An In atom (bonded to 6 O; 3.23 Å from the defect) at an O vacancy holding one H (charge +1; as H on metal; the missing O was bonded to 2 In and 1 Ga; nearest metals Ga at 1.9 Å, In at 2.1 Å, In at 2.4 Å, Ga at 3.0 Å and In at 3.1 Å) in amorphous InGaO_x (In/Ga = 2/1) was studied in r2SCAN (remark: such values missed their lab check, which had only other elements; a learned potential made the glass), where its QCC C_Q for In-115 equals 285 MHz and its asymmetry parameter η of the electric field gradient tensor equals 0.86.
An In atom (bonded to 5 O; 3.34 Å from the defect) at interstitial H (charge -1; as H on metal; nearest metals Zn at 1.6 Å, Zn at 1.7 Å, In at 2.9 Å, In at 3.3 Å and Zn at 3.6 Å) in amorphous InZnO_x (In/Zn = 2/1) was studied in r2SCAN (remark: such values missed their lab check, which had only other elements; a learned potential made the glass; usually not the lowest form at this charge; includes a lasting rearrangement of the glass), where its QCC C_Q for In-115 equals -283 MHz and its asymmetry parameter η of the electric field gradient tensor equals 0.36.
An In atom (bonded to 6 O; 3.59 Å from the defect) at interstitial H (charge -1; as H on metal; nearest metals In at 1.9 Å, In at 1.9 Å, In at 3.2 Å, In at 3.2 Å and In at 3.5 Å) in amorphous InZnO_x (In/Zn = 5/1) was studied in LAK on r²SCAN geometries (remark: such values missed their lab check, which had only other elements; a learned potential made the glass; usually not the lowest form at this charge; includes a lasting rearrangement of the glass), where its QCC C_Q for In-115 equals -257 MHz.